Simulation summary

| Crystal | Symmetry | Case | Theory | Remark | Formation energy [eV] |
|---|---|---|---|---|---|
| cadmium stannate | Pbam | neutral Cd-on-Sn antisite, 28-atom host supercell, chemical potentials taken from the elemental phases | MACE-MPA-0 (machine-learned potential) | - | 4.61 |
| Ga2PAs | R3m | neutral As vacancy (site 1 of 2), 32-atom host supercell, chemical potentials taken from the elemental phases | DFT (LDA) | - | 3.02 |
| intermetallic IrCoNiAl3 | P4mm | neutral Ni vacancy, 24-atom host supercell, chemical potentials taken from the elemental phases | DFT-PBE | doubtful: it includes the strain energy of another functional's geometry | 1.11 |
| barium strontium titanium oxide (Ba2SrTi3O9) | P4mm | neutral Ba vacancy (site 1 of 2), 30-atom host supercell, chemical potentials taken from the elemental phases | DFT-PBEsol | - | 8.95 |
| Ni2GeO4 | Fd-3m | neutral O vacancy, 28-atom cell, from the pure elements | r²SCAN+rVV10 | doubtful: it includes the strain energy of another functional's geometry | 4.17 |
| hcp titanium | - | neutral C interstitial, 36-atom host supercell, chemical potentials taken from the elemental phases | DFT (r2SCAN) | doubtful: it includes the strain energy of another functional's geometry | -2.00 |
| Cs2HgGeCl6 | Amm2 | neutral Cs interstitial, 30-atom host supercell, chemical potentials taken from the elemental phases | DFT (r2SCAN) | doubtful: it includes the strain energy of another functional's geometry | -0.52 |
| CaZn5O6 | P3m1 | neutral Zn vacancy (site 3 of 5), 36-atom cell, from the pure elements | DFT-PBEsol | - | 5.66 |
| cobalt nickel silicide (Co2NiSi6) | P-3m1 | neutral Ni vacancy, 36-atom host supercell, chemical potentials taken from the elemental phases | DFT-PBE | - | 2.46 |
| WMoSe2Te2 | P3m1 | neutral W vacancy, 24-atom host supercell, chemical potentials taken from the elemental phases | DFT (LDA) | doubtful: it includes the strain energy of another functional's geometry | 2.95 |
| Zn6S5Se | Cm | neutral Se-on-S antisite (site 2 of 5), 24-atom host supercell, chemical potentials taken from the elemental phases | DFT (r2SCAN) | - | 0.35 |
| SiGe | R3m | neutral Ge vacancy (site 1 of 4), 32-atom cell, Ge-rich | PET-OMat-S (machine-learned potential) | - | 3.23 |
| lithium rhodium hydride (Li4RhH4) | I4/m | neutral H vacancy, 36-atom host supercell, chemical potentials taken from the elemental phases | PET-OMat-S (machine-learned potential) | - | 0.84 |
| AuAgZn2 | Fm-3m | neutral Zn vacancy, 32-atom cell, from the pure elements | revTPSS | doubtful: it includes the strain energy of another functional's geometry | 1.00 |
| NaLuS2 | R-3m | neutral S interstitial, 28-atom cell, from the pure elements | DFT (r2SCAN) | doubtful: it includes the strain energy of another functional's geometry | 1.72 |
| In3Te4 | Fd-3m | neutral C interstitial, 28-atom cell, In-rich | DFT-PBEsol | doubtful: the cells may differ in a second way, such as a distortion that only some of them made, so their differences needn't come from the stated change | 2.87 |
| B2AsSb | R3m | neutral B vacancy (next to 3 As and 1 Sb), 28-atom cell, from the pure elements | DFT-PBE | - | 1.42 |
| SnGe3Si3 | Imm2 | neutral Sn vacancy (next to 2 Ge and 2 Si), 28-atom host supercell, chemical potentials taken from the elemental phases | MACE-MPA-0 (machine-learned potential) | - | 1.89 |
| Ga3Al3P2As4 | P3m1 | neutral P vacancy (next to 1 Al and 3 Ga), 36-atom cell, from the pure elements | DFT (LDA) | doubtful: it includes the strain energy of another functional's geometry | 3.72 |
| germania | P43212 | neutral O vacancy, 24-atom supercell, O-rich conditions | MACE-MPA-0 (machine-learned potential) | - | 3.58 |
| sodium mercury phosphide (Na4HgP2) | R-3m | neutral P interstitial, 28-atom host supercell, chemical potentials taken from the elemental phases | DFT (r2SCAN) | - | 1.19 |
| hafnium titanium oxide (HfTi3O8) | P2 | neutral Ti vacancy (site 2 of 3), 24-atom host supercell, chemical potentials taken from the elemental phases | PET-OMat-S (machine-learned potential) | - | 14.86 |
| C15 SrPd2 | - | neutral N interstitial, 24-atom supercell, Pd-rich conditions | DFT (r2SCAN) | doubtful: it includes the strain energy of another functional's geometry | 1.16 |
| magnesium zinc oxide (MgZnO2) | Pmc21 | neutral H interstitial, 32-atom host supercell, chemical potentials taken from the elemental phases | PET-OMat-S (machine-learned potential) | - | 1.51 |